Calculated properties

1. Y3BiSb2 (Immm): r²SCAN+rVV10 density of states at the Fermi energy 0.11 per eV per atom
2. Al1 Gd2 I2 Si1 (P3m1): r²SCAN+rVV10 density of states at the Fermi energy 0.24 per eV per atom
3. Ru1 Sc3 Te2 Zr3 (P-62m): r²SCAN density of states at the Fermi energy 0.89 per eV per atom
4. As3 La6 O1 P2 (C2/m): r²SCAN+rVV10 density of states at the Fermi energy 0.20 per eV per atom
5. Pd3 Sb4 Sc1 Sr2 (P-4m2): r²SCAN density of states at the Fermi energy 0.49 per eV per atom
6. Ru3 Th7 (P63mc): r²SCAN density of states at the Fermi energy 0.92 per eV per atom
7. Ba1 Sr8 (I4/mmm): r²SCAN density of states at the Fermi energy 0.78 per eV per atom
8. Ba2 O6 Pd1 Ru1 (I4/m): r²SCAN density of states at the Fermi energy 0.32 per eV per atom